First-principles data

Task: estimate the r2SCAN+rVV10 result for the band of the O-H stretch of weakly hydrogen-bonded OH bonded to Si and Zr (one mode per cell) at the reacting site after the step Zr-O-H* + HfCl4 → Zr-O-HfCl3* + HCl (earlier: ZrCl4 binds at O-H and loses Cl as HCl, then H2O replaces the grafted group's Cl with OH, releasing HCl (three times)) on hydroxylated α-cristobalite SiO₂(101) (single silanols, 4.9 OH/nm²) (A_cell = 1.6 nm²) (remark: the product may have lower forms).
Answer: mean length of the stretching bonds 0.977 Å, Cartesian force constant between the bond's two atoms (along the bond) 43.5 eV/Å² and hydrogen-bond length from H to O 2.31 Å

Q: What does r2SCAN+rVV10 give for the band of the Si-N stretch of NH2 bonded to Si (2 modes per cell) at the reacting site before the step N-H* + SiMe3Cl → N-SiMe2Cl* + CH4 on β-Si₃N₄(0001) with 6.0 NH₂/nm² and 6.0 NH/nm² (A_cell = 1.5 nm²)?
A: The mean length of the stretching bonds is 1.728 Å and the Cartesian force constant between the bond's two atoms (along the bond) is 20.2 eV/Å².